Computed values

According to DFT (r2SCAN), F diffusion along the coincidence interface of Rh(111) with N-terminated wurtzite AlN(000-1) (matched at 4:3 surface cells, rotated by 30°, AlN strained by -0.1% and -0.1%) (remark: this method missed its lab check; an idealized interface) has an energy of substitutional F above the most favourable F configuration there of 0.29 eV and a relative energy of the substitutional F–vacancy pair on Rh sites, referenced to the most stable F state there of 0.00 eV.